Calculated properties

| Formula | Symmetry | Functional | Result |
|---|---|---|---|
| Y5Ga2 | No. 15 | r²SCAN | site moments (Ga) -0.05 μB |
| Ta2Fe3Co | No. 194 | r²SCAN | site moments (Ta) -0.18 μB; site moments (Fe) 2.48 μB; site moments (Co) 1.76 μB |
| Zr3Cu2Zn | No. 65 | r²SCAN | site moments (Cu) 0.08 μB |
| Ba3CaCuSi6O17 | No. 40 | r²SCAN | site moments (Cu) 0.70 μB |
| NiCu2Zn3 | P4/mmm | r²SCAN | site moments (Ni) 0.14 μB |
| Rb2Ag2VTe4 | No. 21 | r2SCAN+rVV10 | site moments (V) 1.39 μB; site moments (Te) -0.06 μB |
| Gd3Pt4 | No. 148 | r²SCAN | site moments (Gd) 7.03 μB |
| Na3GaNp3S8 | No. 166 | r²SCAN | site moments (Ga) 0.04 μB; site moments (Np) 3.42 μB |
| Ba2YCrO6 | No. 225 | r2SCAN+U | site moments (Cr) 0.99 μB; site moments (O) -0.03 μB |
| MnFeZn2 | No. 139 | r²SCAN | site moments (Mn) 3.51 μB; site moments (Fe) 2.65 μB; site moments (Zn) -0.10 μB |
| Ca8In2Si | No. 71 | r²SCAN | site moments (Si) -0.04 μB |
| Li2La3CmSb2O12 | No. 1 | r²SCAN | site moments (Cm) 6.42 μB |